DFT results

Zr3GeO7 (P-1), (100) surface by DFT-r2SCAN → γ_surf 0.08 J m⁻²
Na7AuSi4O12 (P1), (100) surface by DFT-r2SCAN → γ_surf 0.42 J m⁻²
CaAg3HfTa3O12 (R3c), (11-20) surface by DFT-r2SCAN → γ_surf 2.17 J m⁻²
(110) ZrScN2 surface (P4/nmm, No. 129) by DFT-r2SCAN → γ_surf 1.53 J m⁻²
(11-21) Zr3N surface (P6322, No. 182) by DFT (LDA) → γ_surf 2.06 J m⁻²
(201) Mo4Si7 surface (P-4c2, No. 116) by DFT-r2SCAN → γ_surf 2.05 J m⁻²
(010) Rh12InSb10Se13 surface (P1, No. 1) by r²SCAN+rVV10 → γ_surf 1.32 J m⁻²
(001) ZnCd3Mg2Li6Te6Br6 surface (Pm, No. 6) by DFT-r2SCAN → γ_surf 0.16 J m⁻²